{"compound": "monoclinic CuZnBS₃", "space_group": "Cc, monoclinic", "method": "HSEsol", "net spin moment [μB/atom]": 0.00}
{"compound": "orthorhombic LaEu₂UN₄", "space_group": "Fmm2, orthorhombic", "method": "r2SCAN", "net spin moment [μB/atom]": 1.86}